First-principles data

| Formula | Symmetry | Case | Functional | Remark | Result | experiment |
|---|---|---|---|---|---|---|
| MgY$_2$Al | P4/mmm | neutral Al vacancy defect (Vac$_{\mathrm{Al}}$), 32-site supercell | r²SCAN+D3(BJ)+SOC | - | N(E) within ~0.4 eV of E$_F$ 0.747 states/eV per atom | - |
| TiIrSi | Pnma | Au substituting for Ir, 1 in 8 | r²SCAN | - | a-axis length 6.293 Å; lattice parameter b 3.837 Å; unit cell dimension c 7.246 Å; average of the 4 shortest interatomic distances from the doping site 2.478 Å; lattice volume change on a per-atom basis 0.867 % | - |
| Ag$_2$CO$_3$ | P$\bar{6}$ | Si dopant on a C site (Si$_{\mathrm{C}}$) (site 1 of 3), 1/6 substitution | HSE | - | calculated largest gap near E$_F$ 1.526 eV; calculated energy of the lowest unoccupied state relative to the highest occupied state 1.526 eV | undoped Ag2CO3 (monoclinic, P21/m): band gap = 2.5 eV |
| Ba9Bi2AsO3 | P-3m1 | - | MACE-MPA-0 (machine-learned potential) | - | B$_0$ 29 GPa | - |
| BaSr2Fe3O9 | P-3m1 | - | GGA-PBEsol | - | N(E) within ~0.4 eV of E$_F$ 0.242 states/eV per atom; degree of spin polarisation around E$_F$ -31.47 %; highest phonon frequency at q = 0 for the cell used in the calculation 505.0 cm⁻¹; largest atomic spin magnetic moment 2.717 Bohr magnetons; alloy formation enthalpy from the Pm$\bar{3}$m parent compounds BaFeO$_3$ and SrFeO$_3$ 5.357 meV per atom | - |
| Cu$_2$SiTe$_3$(010) surface | Cc | 12.5 Å slab | LDA | doubtful: it includes the strain energy of another functional's geometry | γ$_{surf}$ 0.50 J m⁻² | - |
| Hf$_5$In$_3$(110) surface | P4/mmm | 4.3 Å slab | MACE-MPA-0 (machine-learned potential) | - | γ$_{surf}$ 1.33 J m⁻² | - |
| ordered GaP$_{0.2}$As$_{0.6}$Sb$_{0.2}$(010) surface | Cm | 6.0 Å slab | r²SCAN | - | ionization energy 5.21 eV | - |